First-principles data

Compound & Space group & System & Theory & Result \\
\hline
AlNi$_{16}$Co$_{6}$Y$_{6}$ & Fm-3m, cubic & j: 0.4, double counting: fixed, kelvin: 600 & PBEsol+DMFT at 600 K with J = 0.4 eV and a fixed double counting & minimum of the magnetic-ion character at the VBM and at the CBM (DMFT, 0 if gapless or if the gap is set by a wide band) 0.0 % \\
MnB$_{2}$O$_{4}$ & I-4, tetragonal & double counting: following, kelvin: 600 & PBEsol+DMFT at 600 K & minimum of the magnetic-ion character at the VBM and at the CBM (DMFT, 0 if gapless or if the gap is set by a wide band) 56 %; DMFT average long-lived local moment per Mn atom 4.9 μ_B \\